Computed values

We ran DFT (PBEsol) on CuAuAgIn [P4_2/mmc, no. 131] and found that its calculated band gap is 0.00 eV.
When CeAgGe [P6_3mc, no. 186] is calculated with HISS, the calculated band gap is 0.00 eV.
We ran DFT (PBEsol) on AuGeTe4 [C2/m] (-1.2% biaxial strain in the (010) plane) and found that its calculated band gap is 0.00 eV.
When MgZrO3 [R-3] (on the lattice of MgTiO3) is calculated with mBJ, the calculated band gap is 5.71 eV.
We ran r²SCAN-L on MgSc3C [Pm-3m, no. 221] and found that its calculated band gap is 0.00 eV.
We ran HSE12s on Sc3Rh2In3 [P-62m, no. 189] and found that its calculated band gap is 0.00 eV.
We ran MS-PBEl on MgCrBr6 [R-3, no. 148] and found that its calculated band gap is 0.00 eV.
We ran DFT (PBEsol) on Hf4MoPd [P4/mmm, no. 123] (in the Ti4MoPd lattice) and found that its calculated band gap is 0.00 eV.